amorphous InGaZnO$_4$, O atom (bonded to 2 In and 2 Ga; 2.71 Å from the defect) at an O vacancy (charge 0; the missing O was bonded to 3 In and 1 Zn; nearest metals In at 1.5 Å, In at 2.0 Å, In at 2.4 Å, Zn at 2.5 Å and Zn at 3.1 Å) by LAK on r2SCAN geometries (remark: such values missed their lab check; a learned potential made the glass) => quadrupole coupling C_Q of ¹⁷O 1.97 MHz